Simulation summary

gaseous GeH3(SMe), name: (methanethiolato)germane; binary-encounter-Bethe (BEB) theory on Hartree-Fock orbitals with an ωB97M-V threshold (remark: not checked against measurements); Maxwellian-averaged ionization rate coefficient at an electron temperature of 2 eV: 4.2e-16 m³/s; Maxwellian-averaged ionization rate coefficient at an electron temperature of 3 eV: 3.1e-15 m³/s; Maxwellian-averaged ionization rate coefficient at an electron temperature of 5 eV: 1.8e-14 m³/s; Maxwellian-averaged ionization rate coefficient at an electron temperature of 10 eV: 8.7e-14 m³/s
gaseous CoHF2, name: difluorohydridocobalt; binary-encounter-Bethe (BEB) theory on Hartree-Fock orbitals with an ωB97M-V threshold (remark: not checked against measurements; Hartree-Fock's electronic state may differ from DFT's); Maxwellian-averaged ionization rate coefficient at an electron temperature of 2 eV: 1.7e-17 m³/s; Maxwellian-averaged ionization rate coefficient at an electron temperature of 3 eV: 2.4e-16 m³/s; Maxwellian-averaged ionization rate coefficient at an electron temperature of 5 eV: 2.6e-15 m³/s; Maxwellian-averaged ionization rate coefficient at an electron temperature of 10 eV: 2.1e-14 m³/s
gaseous CH3, name: methyl radical; binary-encounter-Bethe (BEB) theory on Hartree-Fock orbitals with an ωB97M-V threshold (remark: not checked against measurements); Maxwellian-averaged ionization rate coefficient at an electron temperature of 2 eV: 8e-17 m³/s; Maxwellian-averaged ionization rate coefficient at an electron temperature of 3 eV: 6.1e-16 m³/s; Maxwellian-averaged ionization rate coefficient at an electron temperature of 5 eV: 3.9e-15 m³/s; Maxwellian-averaged ionization rate coefficient at an electron temperature of 10 eV: 2.1e-14 m³/s
gaseous B(PH3), name: (phosphine)boron; binary-encounter-Bethe (BEB) theory on Hartree-Fock orbitals with an ωB97M-V threshold (remark: not checked against measurements; a ground state's spin is unsure); Maxwellian-averaged ionization rate coefficient at an electron temperature of 2 eV: 9.3e-16 m³/s; Maxwellian-averaged ionization rate coefficient at an electron temperature of 3 eV: 4.5e-15 m³/s; Maxwellian-averaged ionization rate coefficient at an electron temperature of 5 eV: 1.9e-14 m³/s; Maxwellian-averaged ionization rate coefficient at an electron temperature of 10 eV: 7.1e-14 m³/s
gaseous LaCl2Br, name: bromodichlorolanthanum; binary-encounter-Bethe (BEB) theory on Hartree-Fock orbitals with an ωB97M-V threshold (remark: not checked against measurements; Hartree-Fock's electronic state may differ from DFT's); Maxwellian-averaged ionization rate coefficient at an electron temperature of 2 eV: 3.7e-16 m³/s; Maxwellian-averaged ionization rate coefficient at an electron temperature of 3 eV: 3.4e-15 m³/s; Maxwellian-averaged ionization rate coefficient at an electron temperature of 5 eV: 2.3e-14 m³/s; Maxwellian-averaged ionization rate coefficient at an electron temperature of 10 eV: 1.1e-13 m³/s
gaseous SnCl(OMe), name: chloro(methoxo)tin; binary-encounter-Bethe (BEB) theory on Hartree-Fock orbitals with an ωB97M-V threshold (remark: not checked against measurements); Maxwellian-averaged ionization rate coefficient at an electron temperature of 2 eV: 2.7e-16 m³/s; Maxwellian-averaged ionization rate coefficient at an electron temperature of 3 eV: 2.3e-15 m³/s; Maxwellian-averaged ionization rate coefficient at an electron temperature of 5 eV: 1.6e-14 m³/s; Maxwellian-averaged ionization rate coefficient at an electron temperature of 10 eV: 8e-14 m³/s
gaseous GeH2(OMe)2, name: dimethoxygermane; binary-encounter-Bethe (BEB) theory on Hartree-Fock orbitals with an ωB97M-V threshold (remark: not checked against measurements); Maxwellian-averaged ionization rate coefficient at an electron temperature of 2 eV: 2.1e-16 m³/s; Maxwellian-averaged ionization rate coefficient at an electron temperature of 3 eV: 1.9e-15 m³/s; Maxwellian-averaged ionization rate coefficient at an electron temperature of 5 eV: 1.3e-14 m³/s; Maxwellian-averaged ionization rate coefficient at an electron temperature of 10 eV: 7.7e-14 m³/s
gaseous MoCp(CO)2, name: dicarbonyl(cyclopentadienyl)molybdenum; binary-encounter-Bethe (BEB) theory on Hartree-Fock orbitals with an ωB97M-V threshold (remark: not checked against measurements; its ionization threshold is unsure; Hartree-Fock's electronic state may differ from DFT's); Maxwellian-averaged ionization rate coefficient at an electron temperature of 2 eV: 1.1e-15 m³/s; Maxwellian-averaged ionization rate coefficient at an electron temperature of 3 eV: 6.5e-15 m³/s; Maxwellian-averaged ionization rate coefficient at an electron temperature of 5 eV: 3.3e-14 m³/s; Maxwellian-averaged ionization rate coefficient at an electron temperature of 10 eV: 1.5e-13 m³/s
gaseous ZrEt, name: ethylzirconium; binary-encounter-Bethe (BEB) theory on Hartree-Fock orbitals with an ωB97M-V threshold (remark: not checked against measurements; Hartree-Fock's electronic state may differ from DFT's; a ground state's spin is unsure); Maxwellian-averaged ionization rate coefficient at an electron temperature of 2 eV: 2.6e-15 m³/s; Maxwellian-averaged ionization rate coefficient at an electron temperature of 3 eV: 1.1e-14 m³/s; Maxwellian-averaged ionization rate coefficient at an electron temperature of 5 eV: 3.8e-14 m³/s; Maxwellian-averaged ionization rate coefficient at an electron temperature of 10 eV: 1.3e-13 m³/s
gaseous InI, name: indium monoiodide; binary-encounter-Bethe (BEB) theory on Hartree-Fock orbitals with an ωB97M-V threshold (remark: not checked against measurements); Maxwellian-averaged ionization rate coefficient at an electron temperature of 2 eV: 8.3e-16 m³/s; Maxwellian-averaged ionization rate coefficient at an electron temperature of 3 eV: 5.2e-15 m³/s; Maxwellian-averaged ionization rate coefficient at an electron temperature of 5 eV: 2.5e-14 m³/s; Maxwellian-averaged ionization rate coefficient at an electron temperature of 10 eV: 9.8e-14 m³/s
gaseous Rh(NH2)3, name: triamidorhodium; binary-encounter-Bethe (BEB) theory on Hartree-Fock orbitals with an ωB97M-V threshold (remark: not checked against measurements; Hartree-Fock's electronic state may differ from DFT's); Maxwellian-averaged ionization rate coefficient at an electron temperature of 2 eV: 8.2e-16 m³/s; Maxwellian-averaged ionization rate coefficient at an electron temperature of 3 eV: 4.7e-15 m³/s; Maxwellian-averaged ionization rate coefficient at an electron temperature of 5 eV: 2.4e-14 m³/s; Maxwellian-averaged ionization rate coefficient at an electron temperature of 10 eV: 1.1e-13 m³/s
gaseous TeI3, name: tellurium triiodide; binary-encounter-Bethe (BEB) theory on Hartree-Fock orbitals with an ωB97M-V threshold (remark: not checked against measurements); Maxwellian-averaged ionization rate coefficient at an electron temperature of 2 eV: 1.2e-15 m³/s; Maxwellian-averaged ionization rate coefficient at an electron temperature of 3 eV: 8.4e-15 m³/s; Maxwellian-averaged ionization rate coefficient at an electron temperature of 5 eV: 4.5e-14 m³/s; Maxwellian-averaged ionization rate coefficient at an electron temperature of 10 eV: 1.9e-13 m³/s
gaseous TiF3(NMe2), name: (dimethylamido)trifluorotitanium; binary-encounter-Bethe (BEB) theory on Hartree-Fock orbitals with an ωB97M-V threshold (remark: not checked against measurements; Hartree-Fock's electronic state may differ from DFT's); Maxwellian-averaged ionization rate coefficient at an electron temperature of 2 eV: 1.6e-16 m³/s; Maxwellian-averaged ionization rate coefficient at an electron temperature of 3 eV: 1.3e-15 m³/s; Maxwellian-averaged ionization rate coefficient at an electron temperature of 5 eV: 9.8e-15 m³/s; Maxwellian-averaged ionization rate coefficient at an electron temperature of 10 eV: 6.2e-14 m³/s
gaseous IrMeCl2, name: dichloro(methyl)iridium; binary-encounter-Bethe (BEB) theory on Hartree-Fock orbitals with an ωB97M-V threshold (remark: not checked against measurements; Hartree-Fock's electronic state may differ from DFT's); Maxwellian-averaged ionization rate coefficient at an electron temperature of 2 eV: 2.4e-16 m³/s; Maxwellian-averaged ionization rate coefficient at an electron temperature of 3 eV: 2.3e-15 m³/s; Maxwellian-averaged ionization rate coefficient at an electron temperature of 5 eV: 1.7e-14 m³/s; Maxwellian-averaged ionization rate coefficient at an electron temperature of 10 eV: 9.2e-14 m³/s
gaseous IrO4, name: iridium tetroxide; binary-encounter-Bethe (BEB) theory on Hartree-Fock orbitals with an ωB97M-V threshold (remark: not checked against measurements; its ionization threshold is unsure; Hartree-Fock's electronic state may differ from DFT's); Maxwellian-averaged ionization rate coefficient at an electron temperature of 2 eV: 5.8e-17 m³/s; Maxwellian-averaged ionization rate coefficient at an electron temperature of 3 eV: 6.5e-16 m³/s; Maxwellian-averaged ionization rate coefficient at an electron temperature of 5 eV: 5.8e-15 m³/s; Maxwellian-averaged ionization rate coefficient at an electron temperature of 10 eV: 4e-14 m³/s
gaseous SiCl3(OCH2CF3), name: trichloro(2,2,2-trifluoroethoxy)silane; binary-encounter-Bethe (BEB) theory on Hartree-Fock orbitals with an ωB97M-V threshold (remark: not checked against measurements); Maxwellian-averaged ionization rate coefficient at an electron temperature of 2 eV: 1.2e-16 m³/s; Maxwellian-averaged ionization rate coefficient at an electron temperature of 3 eV: 1.5e-15 m³/s; Maxwellian-averaged ionization rate coefficient at an electron temperature of 5 eV: 1.4e-14 m³/s; Maxwellian-averaged ionization rate coefficient at an electron temperature of 10 eV: 9.2e-14 m³/s